{"compound": "decomposition of chemisorbed or physisorbed SiCl2F to surface-bound SiClF and Cl on Co/Si-terminated CoSi2(110)", "method": "optB88-vdW//rev-vdW-DF2", "remark": "not checked against measurements", "ΔrE for separately adsorbed species [eV]": 0.06}
{"compound": "the reaction CH2C(O)CHC(CH)O* → CHC(O)CHC(CH)O* + H* on Ir(100)", "method": "optB88-vdW//rev-vdW-DF2", "remark": "not checked against measurements", "ΔrE for separately adsorbed species [eV]": -0.04}
{"compound": "AlH(CH3)2Cl* + Cu* ⟶ AlH(CH3)Cl* + Cu(CH3)* on the mixed Al-Cu termination of the η2 phase of CuAl, (001) with axes b < c < a", "method": "optB88-vdW//rev-vdW-DF2", "remark": "this method puts whole depositions too far uphill", "ΔrE for separately adsorbed species [eV]": -0.34}
{"compound": "the reaction AlClI2* → AlClI* + I* on Al-terminated NiAl(100)", "method": "r2SCAN+rVV10//rev-vdW-DF2", "remark": "this method puts whole depositions too far uphill", "ΔrE for separately adsorbed species [eV]": -0.18}
{"compound": "the reaction CH3OH* → CH2OH* + H* on Rh(211) precovered with 1.7 acac per nm²", "system": "1.78 nm² cell, acac: acetylacetonate", "method": "r2SCAN+rVV10//rev-vdW-DF2", "remark": "not checked against measurements; the slab's lower magnetic state isn't used", "ΔrE for separately adsorbed species [eV]": -0.19}
{"compound": "Hf2Si2O5N2 glass", "system": "reaction Hf-N + H2 → Hf-H + H-N of one molecule with one Hf-N bond, representative scissile bond of 2.46 Å, attacked Hf center bearing 5 O and 3 N, departing N bearing 1 Si and 3 Hf, angled 94°, 94° and 127° from that bond", "method": "PBE0-D3(BJ) on r2SCAN+rVV10 geometries", "remark": "the same calculation in r2SCAN+rVV10 missed its lab check on reaction energies; a learned potential made the glass; other bonds change too; the search is unsure in glasses with a metal", "energy of the product minus that of the free molecule plus the empty glass [eV]": 1.09}
{"compound": "the reaction Si3H8* → SiH3SiH2* + SiH3* on Si-terminated tetragonal MoSi2(112) precovered with 14.5 F per nm²", "system": "1.24 nm² cell", "method": "r2SCAN+rVV10//rev-vdW-DF2", "remark": "not checked against measurements; the surface itself rearranges; the layer rearranges into a lower form than its reference; the layer rearranges into a higher form than its reference, and a lower one may exist; an adsorbed state may be short-lived; the layer has a lower arrangement that the search missed; may include a further rebuilding of the surface", "ΔrE for separately adsorbed species [eV]": 0.54}
{"compound": "TiO2 glass", "system": "reaction Ti-O + H2S → Ti-SH + H-O of one molecule with one Ti-O bond, for cleavage of one 1.88 Å bond selected for a low transition-state energy, where the attacked Ti has 6 O neighbors and the departing O has 3 Ti neighbors, with angles of 94° and 131° to the bond at that O", "method": "rev-vdW-DF2 on r2SCAN+rVV10 geometries", "remark": "the same calculation in r2SCAN+rVV10 missed its lab check on reaction energies; a learned potential made the glass; other bonds change too; the search is unsure in glasses with a metal; the attacked bond doesn't fully break; includes a lasting rearrangement of the glass", "energy of the product minus that of the free molecule plus the empty glass [eV]": 0.42}